Calculated properties

crystal & case & theory & remark & mean static electronic polarizability volume α′ [Å^3] \\
\hline
gaseous MoCl4(OH) & name: tetrachloro(hydroxo)molybdenum & ωB97M-V without VV10//ωB97X-D3(BJ) & not checked against measurements & 17.4 \\
gaseous Al(C5Me5)Me & name: methyl(pentamethylcyclopentadienyl)aluminium & ωB97M-V without VV10//ωB97X-D3(BJ) & not checked against measurements & 25.6 \\
gaseous MoCpCl & name: chloro(cyclopentadienyl)molybdenum & ωB97M-V without VV10//ωB97X-D3(BJ) & not checked against measurements & 15.3 \\
gaseous SnH3F & name: fluorotrihydridotin & ωB97M-V without VV10//ωB97X-D3(BJ) & not checked against measurements & 5.88 \\
gaseous Si(allyl)H3 & name: (allyl)silane & ωB97M-V without VV10//ωB97X-D3(BJ) & not checked against measurements & 10.1 \\
gaseous VO2F & name: fluorodioxovanadium & ωB97M-V without VV10//ωB97X-D3(BJ) & not checked against measurements & 5.18 \\
gaseous GeH2(PH3) & name: dihydrido(phosphine)germanium & ωB97M-V without VV10//ωB97X-D3(BJ) & not checked against measurements & 10.6 \\
gaseous ClF4 & name: chlorine tetrafluoride & ωB97M-V without VV10//ωB97X-D3(BJ) & not checked against measurements & 5.11 \\
gaseous [InF3]2 & name: indium trifluoride dimer & ωB97M-V without VV10//ωB97X-D3(BJ) & not checked against measurements & 8.64 \\
gaseous Si(SiH3)Cl2 & name: dichloro(silyl)silicon & ωB97M-V without VV10//ωB97X-D3(BJ) & not checked against measurements & 13.3 \\
gaseous C6F5 & name: pentafluorophenyl radical & ωB97M-V without VV10//ωB97X-D3(BJ) & not checked against measurements & 10.4 \\
gaseous Se(CF3)2 & name: bis(trifluoromethyl)selenium & ωB97M-V without VV10//ωB97X-D3(BJ) & not checked against measurements & 8.74 \\
gaseous Sn(O)H & name: hydridooxotin & ωB97M-V without VV10//ωB97X-D3(BJ) & not checked against measurements & 7.58 \\
gaseous BH2Et & name: ethylborane & ωB97M-V without VV10//ωB97X-D3(BJ) & not checked against measurements & 6.22 \\
gaseous AlMe3(NHMe2) & name: (dimethylamine)trimethylaluminium & ωB97M-V without VV10//ωB97X-D3(BJ) & not checked against measurements & 15.1 \\
gaseous SO2 & name: sulfur dioxide & ωB97M-V without VV10//ωB97X-D3(BJ) & not checked against measurements & 3.74 \\